- CdTe in F-43m, in biaxial tension in (100), equal strains in the plane, free along its normal: r2SCAN (remark: past the first instability in r2SCAN) average biaxial true stress at 20% equibiaxial strain 6.28 GPa, average biaxial true stress at 22% equibiaxial strain 7.01 GPa, average biaxial true stress at 24% equibiaxial strain 7.60 GPa, average biaxial true stress at 25% equibiaxial strain 7.73 GPa, average biaxial true stress at 26% equibiaxial strain 7.76 GPa
- tetragonal TaAl3 in No. 139, D0₂₂, isotropic in-plane tension of (100), free to relax along the normal: RPBE (remark: past the first instability in r2SCAN) average biaxial true stress at 9% equibiaxial strain 13.9 GPa, average biaxial true stress at 10% equibiaxial strain 13.9 GPa, average biaxial true stress at 10.5% equibiaxial strain 13.7 GPa, average biaxial true stress at 11% equibiaxial strain 13.2 GPa, average biaxial true stress at 12% equibiaxial strain 7.51 GPa
- hexagonal WC in No. 187, WC prototype, isotropic in-plane tensile strain in (0001), out-of-plane dimension relaxed: RPBE average biaxial true stress at 12% equibiaxial strain 58.5 GPa, average biaxial true stress at 14% equibiaxial strain 62.2 GPa
- cubic RuSi in No. 221, biaxial tension, εxx = εyy, σzz = 0, z ⊥ (110): RPBE (remark: past the first instability in r2SCAN) average biaxial true stress at 6% equibiaxial strain 16.9 GPa, average biaxial true stress at 8% equibiaxial strain 19.7 GPa, average biaxial true stress at 10% equibiaxial strain 21.4 GPa, average biaxial true stress at 12% equibiaxial strain 22.0 GPa, average biaxial true stress at 14% equibiaxial strain 21.3 GPa